[RPBE-D3//r2SCAN+rVV10] SF6 on clean Si0.5Ge0.5(100)-p(2×2) with buckled dimers, coverage 0.82 per nm², reacted: split into SF3 (on Ge), F (on Ge) and 2 × F (on Si), 3 S-F bonds opened (remark: the same calculation in r2SCAN+rVV10 missed its lab check; one random arrangement of the alloy; other products may be lower): reactive adsorption energy E_ads vs. gas-phase adsorbate (more negative = stronger binding) = -7.20 eV
[r2SCAN+rVV10] SiMe3Cl adsorbed on bare Re(0001), coverage 0.95 per nm², reacted: split into SiC3H9 (on Re) and Cl (on Re), 1 Si-Cl bond opened (remark: this method missed its lab check; other products may be lower): reactive adsorption energy E_ads vs. gas-phase adsorbate (more negative = stronger binding) = -2.17 eV